Computed values

Task: estimate the hybrid DFT (HSE06) result for N on Si's site in diamond cubic Si [Fd-3m] (charge 0, spin 1/2, about C3v symmetry, nucleus: Si with 4 Si at 2.32 to 2.35 Å, 2.32 Å from the atom with the most spin, mean of 3 alike) (remark: the isotropic part lacks core polarization).
Answer: ²⁹Si HFC Axx (principal value of smallest magnitude) 6.65 MHz, intermediate-magnitude principal value of the ²⁹Si hyperfine tensor 9.57 MHz and ²⁹Si principal hyperfine coupling constant of largest magnitude 11.2 MHz

Q: What does hybrid DFT (HSE06) give for the Cᵢ defect in 4H-carborundum (4H polytype, charge -1, spin 1/2, about Cs symmetry, nucleus: Si with 4 C at 1.78 to 1.90 Å, 1.78 Å from the atom with the most spin, the higher in isotropic coupling's size of 2 such) (remark: the isotropic part lacks core polarization)?
A: The ²⁹Si HFC Axx (principal value of smallest magnitude) is 34.0 MHz, the intermediate-magnitude principal value of the ²⁹Si hyperfine tensor is 34.2 MHz and the ²⁹Si principal hyperfine coupling constant of largest magnitude is 36.5 MHz.